When PbPtF6 [R-3] is calculated with HSE, the theoretical direct band gap is 4.37 eV.